{"compound": "α-TiAu", "system": "gallium dopant on a titanium site (Ga_Ti), 1 of 16 replaced", "method": "SOGGA", "DOS within ~0.4 eV of EF [states/eV per atom]": 0.618}
{"compound": "Al4 Mo1", "space_group": "Cm, No. 8", "system": "tin dopant on an aluminum site (Sn_Al) (site 6 of 7), 1 of 24 replaced", "method": "PBEsol", "DOS within ~0.4 eV of EF [states/eV per atom]": 0.313}
{"compound": "In1 Pt4 Sr2 Zn3", "space_group": "P-4m2, No. 115", "system": "neutral strontium vacancy (V_Sr), 30 atoms/cell", "method": "PBEsol", "DOS within ~0.4 eV of EF [states/eV per atom]": 0.328}
{"compound": "Ag1 As4 Cu3 Sr2", "space_group": "C222, No. 21", "system": "lithium dopant on a copper site (Li_Cu) (4-fold site), 1 of 9 replaced", "method": "r2SCAN+D3(BJ)", "DOS within ~0.4 eV of EF [states/eV per atom]": 0.320}
{"compound": "C40 NbSi2", "system": "scandium dopant on a niobium site (Sc_Nb), 11.1% Sc doping", "method": "PBEsol", "DOS within ~0.4 eV of EF [states/eV per atom]": 0.297}
{"compound": "B1 Pt2", "space_group": "P63/mmc, No. 194", "system": "hafnium dopant on a platinum site (Hf_Pt), 25% Hf doping", "method": "r2SCAN", "DOS within ~0.4 eV of EF [states/eV per atom]": 0.569}
{"compound": "TaWCo9Cu", "space_group": "R3m", "system": "Nb substituting for Ta, 1 in 4", "method": "r2SCAN+rVV10", "DOS within ~0.4 eV of EF [states/eV per atom]": 0.743, "spin polarisation in the vicinity of the Fermi level [%]": -60.89, "net μ_spin per cell [μ_B]": 38.99, "highest spin moment of any atom [μ_B]": 1.642}
{"compound": "Y3NpSb4", "space_group": "Pm-3m", "method": "HSE06", "DOS within ~0.4 eV of EF [states/eV per atom]": 0.457, "spin polarisation in the vicinity of the Fermi level [%]": 72.61, "highest spin moment of any atom [μ_B]": 3.569, "mixing energy relative to NpSb and YSb in the Fm-3m structure [meV per atom]": 3.895}
{"compound": "In6 La5 Sr1", "space_group": "Immm, No. 71", "method": "BLYP", "DOS within ~0.4 eV of EF [states/eV per atom]": 0.810}
{"compound": "Ba4Zn4N", "space_group": "I4/mmm", "method": "PBEsol", "DOS within ~0.4 eV of EF [states/eV per atom]": 0.702}
{"compound": "Cu3 Ni1 Pt1", "space_group": "C2, No. 5", "system": "palladium dopant on a nickel site (Pd_Ni), 1 of 7 replaced", "method": "HSE06", "DOS within ~0.4 eV of EF [states/eV per atom]": 0.387}
{"compound": "CoCuAu2In2", "space_group": "C2/m", "method": "PBEsol", "DOS within ~0.4 eV of EF [states/eV per atom]": 0.463, "mixing energy relative to CuAuIn and CoAuIn in the Imma structure [meV per atom]": -28.30}
{"compound": "C11b Cr2Al", "system": "silicon dopant on a chromium site (Si_Cr), 1 of 18 replaced", "method": "SCAN+rVV10", "DOS within ~0.4 eV of EF [states/eV per atom]": 0.696}
{"compound": "Bi1 In1 O1 Sc4", "space_group": "P21/m, No. 11", "system": "antimony dopant on a scandium site (Sb_Sc) (site 1 of 3), 1 of 16 replaced", "method": "r2SCAN", "DOS within ~0.4 eV of EF [states/eV per atom]": 0.729}
{"compound": "Al1 Mo3 Nb3 Pt1", "space_group": "R3, No. 146", "system": "neutral platinum vacancy (V_Pt), 32 atoms/cell", "method": "HSE06", "DOS within ~0.4 eV of EF [states/eV per atom]": 0.779}
{"compound": "Bi1 Sb2 Sc4", "space_group": "I-42d, No. 122", "system": "neutral native scandium interstitial (Sc_i), 28 atoms/cell", "method": "LDA", "DOS within ~0.4 eV of EF [states/eV per atom]": 0.990}
{"compound": "Au1 Ba1 P1", "space_group": "P63/mmc, No. 194", "system": "tin dopant on a phosphorus site (Sn_P), 25% Sn doping", "method": "TM", "DOS within ~0.4 eV of EF [states/eV per atom]": 0.266}
{"compound": "hexagonal WC", "method": "r2SCAN", "DOS within ~0.4 eV of EF [states/eV per atom]": 0.146}
{"compound": "B1 Ga2 Ru2 Y1", "space_group": "P4/mmm, No. 123", "method": "BLYP", "DOS within ~0.4 eV of EF [states/eV per atom]": 0.372}
{"compound": "Y2Rh3Cu", "space_group": "R-3m", "system": "neutral Y vacancy, 24-atom cell", "method": "HSE06", "remark": "doubtful: the average over energy may be far from the value at the Fermi level itself, and can even change the other way", "DOS within ~0.4 eV of EF [states/eV per atom]": 0.521}
{"compound": "La3 O2 Sn1", "space_group": "I4/mmm, No. 139", "system": "neutral lanthanum vacancy (V_La) (4-fold site), 30 atoms/cell", "method": "HSE06", "DOS within ~0.4 eV of EF [states/eV per atom]": 0.164}
{"compound": "Sr3Mn2FeO9", "space_group": "P3m1", "system": "neutral Mn-on-Sr antisite (site 3 of 3), 45-atom cell", "method": "TM", "DOS within ~0.4 eV of EF [states/eV per atom]": 0.145, "spin polarisation in the vicinity of the Fermi level [%]": 70.29, "net μ_spin per cell [μ_B]": 17, "highest spin moment of any atom [μ_B]": 3.543}
{"compound": "Ca2Ni3CuGa4", "space_group": "P-4m2", "method": "LDA", "DOS within ~0.4 eV of EF [states/eV per atom]": 0.561}
{"compound": "Cu1 Pt6 Zr1", "space_group": "P4/mmm, No. 123", "system": "neutral zirconium vacancy (V_Zr), 32 atoms/cell", "method": "HISS", "DOS within ~0.4 eV of EF [states/eV per atom]": 0.634}
{"compound": "Al8 Ca1 Mg3", "space_group": "P3m1, No. 156", "system": "tin dopant on an aluminum site (Sn_Al) (site 4 of 4), 1 of 24 replaced", "method": "HSE06", "DOS within ~0.4 eV of EF [states/eV per atom]": 0.372}
{"compound": "Al4 Co2 Ta1 Ti1", "space_group": "P4mm, No. 99", "method": "PBEsol", "DOS within ~0.4 eV of EF [states/eV per atom]": 0.697}
{"compound": "Al2 As3 In2 N1", "space_group": "Pmm2, No. 25", "method": "vdW-DF", "DOS within ~0.4 eV of EF [states/eV per atom]": 0.059}
{"compound": "Cu5 Ni6 Ta1", "space_group": "P2/m, No. 10", "system": "neutral copper-on-nickel antisite defect (Cu_Ni) (next to 7 Cu, 4 Ni and 1 Ta), 24 atoms/cell", "method": "HSE06", "DOS within ~0.4 eV of EF [states/eV per atom]": 0.309}
{"compound": "Al2 In1 Ti9", "space_group": "P4/mmm, No. 123", "method": "PBEsol", "DOS within ~0.4 eV of EF [states/eV per atom]": 1.181}
{"compound": "TaWS2Se2", "system": "sheet", "method": "HSE06", "DOS within ~0.4 eV of EF [states/eV per atom]": 0.307}
{"compound": "Ni2 Rh1 Ta1", "space_group": "Amm2, No. 38", "method": "HSE06", "DOS within ~0.4 eV of EF [states/eV per atom]": 0.287}
{"compound": "Sr2Pt3Ga4Sn", "space_group": "P-4m2", "system": "Ca substituting for Sr, 1 in 8", "method": "HSE12s", "DOS within ~0.4 eV of EF [states/eV per atom]": 0.393}